First-principles data

Within r2SCAN+rVV10, PaOF3 (R3m, no. 160) is found to have an atomic volume of 15 Å³/atom.
Within r2SCAN, Mn3Ge2 (C2/m, no. 12) is found to have an atomic volume of 16 Å³/atom.
Within r2SCAN, Cs13Ag5F19 (P-1, no. 2) is found to have an E_form of -2.4 eV/atom.
Within PBE, TmBr3 (R-3) is found to have an atomic volume of 40 Å³/atom.
CuTiF6 (P21/c, no. 14) was studied in r2SCAN+U, where its density equals 3.67 g/cm³, its ΔE vs. competing phases equals 101 meV per atom and its Fermi-level density of states equals 0.11 per eV per atom.
Within r2SCAN+D3, MgF2·5H2O (C2/c, no. 15) is found to have a total magnetic moment per atom of 0.0 μB per atom.
Th3B2C3 (P2/m, no. 10) was studied in PBEsol, where its computed E_gap equals 0.0 eV.
NpSi2 (I41/amd) was studied in PBEsol, where its total magnetic moment per atom equals 0.0 μB per atom.
Ti4Ni6Si5 (I4/mmm, no. 139) was studied in the learned potential PET-OMATPES, at its own relaxed structure and not DFT's, where its volume V after geometry optimisation with a machine-learned force field equals 12.60 Å³/atom, its MLFF-predicted E_form after MLFF relaxation equals -0.675 eV/atom and its machine-learned force field energy above the hull of competing phases at MLFF-optimised geometries equals 115 meV per atom.
Na4SI2 (I4/mmm) was studied in HSEsol, where its E_form equals -1.2 eV/atom.
PdSBr2 (P-1) was studied in r2SCAN+rVV10, where its atomic volume equals 25 Å³/atom.
Within HSE06, La2BiTeI (R3m, no. 160) is found to have a computed minimum vertical gap between the valence and conduction bands of 1.88 eV.